DFT results

Zn(OH)2·H2O [Cc], (110) surface
functional: r2SCAN
remark: may be polar
surface energy: 0.6 J m-2

(NH₄)₂HfBr₆ [Fm3̄m]
functional: rev-vdW-DF2
mean atomic volume: 17 Å3/atom

PbBrF [Pnma]
functional: DD-r²SCANH with spin-orbit coupling
calculated energy gap: 4.6 eV

Th₃PaC₄ [Cmmm]
functional: r2SCAN
mass per unit volume: 10.92 g/cm^3
energy above the convex hull of competing phases: 12 meV atom⁻¹
energy of cohesion: 7.28 eV/atom
density of states at the Fermi level: 0.50 per eV per atom